Calculations on a single O vacancy near where Al$_{2}$O$_{3}$ meets the In-terminated (001) face of InP (5.8 Å into the amorphous Al2O3 from interface 1, the upper cation-terminated (001) face of InP against Al2O3, at a site bonded to 3 Al) with TASK (remark: one site in one model; one charge is only metastable; a nearby site is lower; a lower state of another sort isn't counted; not converged with the cell's size; a lower structure may be missing; the same calculation in HSE06 missed its lab check) yield a transition level above valence band of InP (+2/+1) of 2.72 eV and a transition level above valence band of InP (+2/0) of 2.20 eV. Calculations on H_i near the HfO$_{2}$/InP(001) interface with In termination (1.3 Å into the InP from interface 2, the lower cation-terminated (001) face of InP against HfO2, bonded to 1 O at charge +1, bonded to 1 Hf + 1 In at charge -1) with HSE06 hybrid DFT (remark: one site in one model; a metastable level; its depth differs with its charge; this method missed its lab check) yield a transition level above valence band of InP (0/-1) of 0.76 eV, a transition level below conduction band of InP (0/-1) of 0.56 eV, a transition level above valence band of amorphous HfO2 (0/-1) of 2.30 eV and a transition level below conduction band of amorphous HfO2 (0/-1) of 3.26 eV. With HSE06 hybrid DFT, we obtain for near-interface P vacancy in a pseudomorphic In$_{0.5}$Ga$_{0.5}$As/InP(001) heterostructure (2.3 Å into the InP from interface 1, at a site bonded to 4 In) (remark: one site in one model; one charge is only metastable; this method missed its lab check) a transition level above valence band of InP (+3/+1) of 0.22 eV, a transition level below conduction band of InP (+3/+1) of 1.10 eV, a transition level above valence band of In0.5Ga0.5As (+2/+1) of -0.48 eV, a transition level below conduction band of In0.5Ga0.5As (+2/+1) of 0.99 eV, a transition level above valence band of InP (+2/+1) of -0.01 eV and a transition level below conduction band of InP (+2/+1) of 1.33 eV.